{"formula": "A-type La2O3", "case": "Al_{La} defect, charge +1, spin 1/2, about Cs symmetry, nucleus: La with 7 O at 2.35 to 2.77 Å, 4.98 Å from the atom with the most spin, mean of 2 alike", "xc": "HSE06 hybrid DFT", "remark": "the isotropic part lacks core polarization", "isotropic ¹³⁹La hyperfine coupling a [MHz]": 1.81, "axial ¹³⁹La hyperfine coupling b (A∥ = a + 2b) [MHz]": 0.59}